Formula  Space group  Case  Method  Result  experimental value
stannite-type Cu₂CdSnTe₄  -  -  r2SCAN+rVV10  modulus of rigidity (G) 20.3 GPa; Young's modulus 54.0 GPa; lateral contraction ratio ν 0.33; mass density 6.07 g/cc; bulk modulus (K) 51.7 GPa; universal anisotropy 0.82  density 6.1318 g/cm³ (tetragonal, calculated from lattice parameters, X-ray diffraction)
rock-salt europium sulfide  -  -  r2SCAN+rVV10  imaginary dielectric function ε_2 (interband only) at 3 eV 1.6; imaginary dielectric function ε_2 (interband only) at 5 eV 3.7  -
cobalt gold fluoride (CoAuF₆)  P-1  -  HSE06  computed direct gap E_g^dir 3.36 eV; computed E_g (with SOC) 3.29 eV  -
intermetallic WRuPd  Cmcm  -  r²SCAN  CIELAB lightness 83; CIELAB a* 0.00; colour coordinate b* 2; C*_ab 2  -
intermetallic Ti₃Au₄Al  I4/mmm  -  r²SCAN  plasma frequency ω_p 3.76 eV; v_F,rms 4.74 ×10⁵ m/s; product of resistivity and mean free path 17.7 ×10⁻¹⁶ Ω m²; plasma frequency along the direction where it is lowest 1.46 eV; largest principal plasma frequency 4.49 eV; resistivity × MFP along the best axis 12.8 ×10⁻¹⁶ Ω m²  -
ordered Hg₀.₅Cd₀.₅At₂  P-4m2  -  r2SCAN+rVV10  Hg 5d electron count per atom (filled states) 10; mercury 5d band centre (filled states only, valence band top at zero) -6.45 eV; Cd 4d electron count per atom (filled states) 10; cadmium 4d band centre (filled states only, valence band top at zero) -8.32 eV; At 6p electron count per atom (filled states) 5.4; astatine 6p band centre (filled states only, valence band top at zero) -1.68 eV  -
MgPd9Sn2  P4/mmm  -  r²SCAN  plasma frequency ω_p 3.63 eV; v_F,rms 3.54 ×10⁵ m/s; product of resistivity and mean free path 15.3 ×10⁻¹⁶ Ω m²; plasma frequency along the direction where it is lowest 3.39 eV; largest principal plasma frequency 3.74 eV; resistivity × MFP along the best axis 15.3 ×10⁻¹⁶ Ω m²  -
intermetallic PuIn  P4/mmm  -  r²SCAN  zz component of the In electric-field-gradient tensor in its principal axis system -16.3 ×10²¹ V/m²; η of the EFG at In 0.00; magnitude of the In quadrupole coupling constant 304 MHz; highest-frequency In NQR line 50.7 MHz  -
Zr2InSb2  P4/mbm  -  r²SCAN  Zr 4d electron count per atom (filled states) 3.2; DOS-weighted average of E − E_F over occupied Zr 4d states -2.03 eV; In 5s electron count per atom (filled states) 1.4; DOS-weighted average of E − E_F over occupied In 5s states -5.27 eV; In 5p electron count per atom (filled states) 1.8; Sb 5s electron count per atom (filled states) 1.5  -
scandium iridium germanide (Sc₂IrGe₂)  C2/m  193Ir Mössbauer effect  r²SCAN  Ir isomer shift relative to Ir metal 0.68 mm/s  -
1T-palladium diselenide  -  -  r2SCAN+rVV10  bulk modulus B_0 63 GPa  -
CaB₂C₂  I4/mcm  -  r²SCAN  B 2p electron count per atom (filled states) 2.3; C 2p electron count per atom (filled states) 3.6; carbon 2p band centre (filled states only, valence band top at zero) -3.51 eV  -